Computed values

crystal & symmetry & system & functional & result \\
\hline
CSe2 & Pa-3 & - & DD-r²SCANH & theoretical bandgap energy 4.9 eV \\
Cd3PbS3Te & P3m1 & - & SCAN+rVV10 & hole eff. mass (directional harmonic avg.) 0.356 m₀ \\
Na2MnGeS4 & I-4 & - & HSE06 hybrid DFT & formation enthalpy -1.0 eV per atom \\
Zr2CO & R-3m & uniaxial strain ε = -1% along [0001] & DFT (PBEsol) & basal-plane ρe-ph at 300 K 11.88 μΩ-cm; phonon-limited resistivity along the c axis at 300 K 30.81 μΩ-cm; electron-phonon interaction constant lambda 0.463; conduction-electron mean free path at 300 K 7.838 nm \\